Computed values

amorphous InGaZnO4 (cooled at 3 K/ps), In atom (with a share of the trapped electrons; neighbours O at 2.19, 2.24, 2.29 and 2.33 Å; H at 1.96 Å; nearest metal In at 2.93 Å; 1.81 Å from the defect) at an O vacancy holding one H (charge -1; as H on metal; the missing O was bonded to 2 In and 1 Zn; nearest metals In at 1.8 Å, In at 1.8 Å, Zn at 2.0 Å, Ga at 3.0 Å and Ga at 3.4 Å) by r²SCAN (remark: a learned potential made the glass; metals trap two of the electrons, and in HSE06 such forms are almost never as stable as charge +1) => gain of s electrons in the atom's sphere (relative to the same atom without the defect) 0.07